Simulation summary

We ran r2SCAN meta-GGA on Ca3Zn5S7Se in P3m1 and found that its mass density is 3.275 g/cm3, its avg. NN distance rNN is 2.425 Å, its a is 4.017 Å, its c lattice constant is 27.22 Å and its mean bond length between the Ca site and its 4 nearest neighbours is 2.645 Å.